[PET-OMat-S (machine-learned potential)] WPt6Zn in P4/mmm, neutral W vacancy, 32-atom cell, from the pure elements: ΔEf = 1.1 eV
[r2SCAN] NiPd9Fe2 in P4/mmm, no. 123, neutral Ni vacancy, 48-site supercell, all Δμ = 0 relative to the elemental phases: ΔEf = 0.9 eV
[mBEEF] Pt2S2SeTe in P2/m, no. 10, neutral Pt on the Te site, 24-site supercell, all Δμ = 0 relative to the elemental phases (remark: doubtful: it includes the strain energy of another functional's geometry): ΔEf = 0.9 eV
[PBEsol] Ba3NbTi2O9 in P-3m1, neutral Nb-on-Ti antisite, 30-atom cell, from the pure elements: ΔEf = 1.3 eV